Task: estimate the HSE06 result for Mn on W's site in YWN3 (P21/m).
Answer: (2−/3−) defect level above the top of the valence band 2.16 eV and (2−/3−) defect level below the bottom of the conduction band 0.23 eV

Q: What does r2SCAN give for the (110) face of UOsB4 (Cmmm) (terminated by 2 B, with U beneath)?
A: The WF is 4.1 eV.

Task: estimate the r2SCAN+rVV10 result for the (110) face of zinc-blende mercury telluride (HgTe-terminated, with HgTe beneath).
Answer: surface energy σ 0.3 J m⁻²

Task: estimate the r2SCAN+rVV10 with HSE06 band edges result for a Pr atom occupying an Ag lattice site in AgAuCl$_4$ (silver tetrachloroaurate) (C2/c).
Answer: no-phonon line energy for electron trapping by the defect in charge state +2 0.94 eV, relaxation energy for electron capture in charge state +2 0.09 eV, PL peak position for radiative electron capture by the +2 charge state 0.85 eV and free-to-bound emission linewidth at room temperature (electron capture in charge state +2) 0.16 eV

Task: estimate the r2SCAN result for the (110) face of chalcopyrite zinc silicon arsenide (I-42d) (ZnSiAs2-terminated, with ZnSiAs2 beneath).
Answer: surface energy σ 0.8 J m⁻²

Q: What does r2SCAN give for the (10-2) surface of Ca4Ta2O9 (P21/c) (ending in CaO over Ca2O, from the bulk band edges)?
A: The E_vac − E_CBM is 0.7 eV.

Task: estimate the r2SCAN with HSE06 band edges result for a F dopant on a Te site (FTe) in ZnBe3Te4 (P-43m).
Answer: (+/−) defect level above the top of the valence band 1.37 eV and (+/−) defect level below the bottom of the conduction band 1.35 eV

Q: What does r2SCAN+rVV10 give for electron self-trapping in InGaAlSb3 (Imm2) (remark: no self-trapped carrier was found)?
A: The stabilisation energy of the self-trapped state is 0.00 eV.